{"compound": "KPO2H2", "space_group": "#15", "system": "neutral H-site vacancy (V_H), 24 atoms per supercell", "method": "r2SCAN+D3(BJ)-ATM", "remark": "doubtful: the result may have an error that comes from the set-up or the analysis", "largest on-site spin moment [Bohr magnetons]": 0.131}
{"compound": "Ba3VO6", "space_group": "Cmc21", "system": "Cs substituting for Ba (7-fold site), 8.33% Cs", "method": "GGA-PBEsol", "largest on-site spin moment [Bohr magnetons]": 0.627}